Calculations on a MgZn4Se4Te(100) slab in Imm2, No. 44 (8.2 Å slab) with DFT-LDA yield an EA of 3.8 eV.
With DFT (PBEsol), we obtain for a neutral Zr vacancy (site 3 of 3) in Zr3MoSi2 in Pmc21 (24-atom cell) a mean density of states in a window of roughly ±0.4 eV centred on E_F of 0.775 states/eV per atom.
With r2SCAN meta-GGA, we obtain for a BiAlO3(001) slab in Pcca, No. 54 (4.9 Å slab) a calculated minimum direct energy gap of 2.700 eV.
With DFT (PBEsol), we obtain for a Ge_Al center in CaAlSiO4F in C2/c, No. 15 (substitution level 1/6) a M_tot per cell of 1 μ_B and a maximum spin magnetic moment on a single atom of 0.282 μ_B.
Calculations on LaAl in Cmcm with DFT (PBEsol) yield a mean density of states in a window of roughly ±0.4 eV centred on E_F of 0.684 states/eV per atom, an isotropic shear modulus μ (Hill approximation) of 35.27 GPa, a Young's modulus E in the Hill approximation of 87.55 GPa, a VRH Poisson's ratio of 0.241, a longitudinal sound velocity v_l (polycrystalline) of 4.370 km/s and a transverse elastic wave velocity in the polycrystal of 2.552 km/s.
With optB88-vdW, we obtain for a (100) film of ZrIrSi (approx. thickness 13 Å, Sn instead of the outermost Si) a calculated E_gap of 0.0 eV.
Calculations on a Li_Au center (12-fold site) in MgAu5Bi in P4/mmm, No. 123 (substitution level 1/20) with HSE06 hybrid DFT yield a mean density of states in a window of roughly ±0.4 eV centred on E_F of 0.303 states/eV per atom.
Calculations on an ordered Sn0.8Ge0.2Se(110) slab in I4, No. 79 (13.1 Å slab) with HSE06 hybrid DFT yield a calculated E_gap of 0.9 eV.
With r2SCAN meta-GGA, we obtain for a V2Ir3Zn(110) slab in P4/mmm, No. 123 (7.9 Å slab) a mean NN distance of 2.523 angstrom, a film thickness t from the outermost nuclear positions of 6.417 angstrom and a minimum distance between any two atoms of 2.439 angstrom.
Calculations on a Se_S center in Ag2HgGeSTe3 in Cm, No. 8 (substitution level 1/4) with r2SCAN meta-GGA yield a substitution energy E_sub of 0.1 eV.
With HSE06 hybrid DFT, we obtain for H substituting for O (site 5 of 5) in alpha-NiMoO4 in C2/m (1 in 16) a unit-cell edge length a of 9.617 angstrom, a unit cell dimension b of 8.662 angstrom, a unit-cell parameter c of 7.707 angstrom, a ⟨d⟩ from the doped site to its 2 NNs of 1.894 angstrom and a ΔV_atom/V_atom of -0.638 %.
With rMS-RPBEl, we obtain for U2O2Cl5 in Cmmm, No. 65 a cell volume per atom of 27 Å^3/atom.
With HSE06 hybrid DFT, we obtain for Al4CN2S in I-42m, No. 121 a calculated E_gap of 1.8 eV.
With HLE16, we obtain for a Sn_Ge center in Ac2GeI2 in R-3m, No. 166 (substitution level 1/7) a calculated largest spacing between adjacent energy levels near the Fermi level of 0.996 eV and a calculated energy gap between occupied and unoccupied states of 0.996 eV.
With r2SCAN meta-GGA, we obtain for Bi substituting for Pb in La3PbC in R-3m (1 in 7) a substitution energy E_sub of -0.3 eV.
Calculations on a sheet of WSSe in Pm, No. 6 (1-layer slab) with rVV10 yield an EA of 3.9 eV.